According to r²SCAN, B4MnW3 in Pmm2 has a bulk modulus of 318 GPa.